{"compound": "Mg3Si2", "space_group": "P43212", "method": "r²SCAN", "absorptive part ε_2 of the interband dielectric function averaged from 800 to 2500 nm": 48}
{"compound": "BaPt2Ge2", "space_group": "Cmcm", "method": "r²SCAN", "absorptive part ε_2 of the interband dielectric function averaged from 800 to 2500 nm": 14}
{"compound": "ordered Hf1.5Zr0.5Pt", "space_group": "P4mm", "method": "r²SCAN", "absorptive part ε_2 of the interband dielectric function averaged from 800 to 2500 nm": 30}
{"compound": "Rh2RuIrSe8", "space_group": "P2/m", "method": "r²SCAN", "absorptive part ε_2 of the interband dielectric function averaged from 800 to 2500 nm": 12}